Calculated properties

At the EAM (force field) level, the (10-11) AgCu8 surface [R-3] (15.1 Å thick) shows a surface energy per unit area of 1.5 J/m².
According to DFT-r2SCAN, Pt substituting for Si in Mg2SiO4 [Fd-3m] (1 in 8) has a calculated largest Eg near the Fermi energy of 2.974 eV and a calculated energy of the lowest unoccupied state relative to the highest occupied state of 0.000 eV. Measurements on undoped Mg2SiO4 (forsterite, Pnma) find a band gap of 8.7 eV (300 K, normal-incidence specular reflectance).
According to DFT-HSE06, a neutral Ir vacancy in Y3Ir2Pd [Cmmm] (24-atom cell) has a density of states within about 0.4 eV of the Fermi energy of 0.398 states/eV per atom.
At the DFT (LDA) level, the (110) surface of AgCu7 [P4/mmm] (5.5 Å film) (remark: doubtful) shows a density of states within about 0.2 eV of the Fermi energy of 0.288 states/eV per atom.
At the DFT-PBEsol level, the (101) PtSn4 surface [P4/nbm] (8.5 Å thick) shows a surface energy per unit area of 0.6 J/m².
At the rVV10 level, a neutral tellurium vacancy defect (site 1 of 4) in BiTe2 [C2/m] (Te-rich environment, 36 atoms per supercell) (remark: doubtful) shows an E_f of 1.1 eV.
At the DFT-PBEsol level, the (11-20) BaCuSi surface [P-6m2] (6.2 Å thick) shows a work function Φ of 2.8 eV.
According to AM05, calcium substituting for strontium (next to 6 P and 8 Pd) in Sr2Pd3P3 [Immm] (doped with 25% calcium) has a density of states within about 0.4 eV of the Fermi energy of 0.375 states/eV per atom.
According to DFT-PBEsol, HfMoGe [Pnma] has a density of states within about 0.4 eV of the Fermi energy of 0.461 states/eV per atom.
According to DFT-r2SCAN, a neutral Mn vacancy in MnFePt2Ni4 [Pmm2] (32-atom cell) has a mean radial displacement of the defect's first coordination shell (positive outward) of -0.039 Å and a maximum host-atom displacement of 0.086 Å.
At the DFT-HSE06 level, the (010) distrontium cerium oxide surface [Pbam] (10.3 Å thick) shows a calculated bandgap energy of 4.0 eV.
According to DFT-r2SCAN, hydrogen substituting for oxygen (5-fold site) in RbLiCrO4 [P31c] (1 of 24 replaced) has a unit-cell parameter a of 5.409 Å, a cell parameter along the c axis of 9.058 Å, a d_avg (doped site to nearest atom) of 1.598 Å and an atomic volume change ΔΩ/Ω0 of 0.224 %.
At the DFT-PBEsol level, CaCu2Zn3 [P6/mmm] shows a density of states within about 0.4 eV of the Fermi energy of 0.450 states/eV per atom.
According to DFT-HSE06, niobium substituting for silicon in dizirconium silicide [I4/mcm] (1 of 8 replaced) has a density of states within about 0.4 eV of the Fermi energy of 0.541 states/eV per atom.
At the SOGGA level, Cu substituting for Pd (next to 4 In, 6 Pd and 4 Zn) in Pd3ZnIn2 [P4/mmm] (1 in 12) (remark: doubtful: it includes the strain energy of another functional's geometry) shows a substitution energy E_sub of 1.0 eV.
According to PET-OMAD-S (machine-learned potential), neutral lithium in an interstitial position in YCuSe2 [P2_1/c] (32-atom cell, μi = μi(pure element)) has an E_f of -0.4 eV.